Computed values

ordered Mg0.125Cd0.875Te(110) in F-43m, No. 216, terminated by a half-occupied layer of Cd4Te4, with MgCd3Te4 beneath | r2SCAN+rVV10 | direction-averaged surface stress (tensile positive) 0.2 N/m
C6H2Cl3OTl(20-1) in C2/c, No. 15, Cl-terminated, with TlHOCl beneath | r2SCAN+rVV10 | direction-averaged surface stress (tensile positive) 0.0 N/m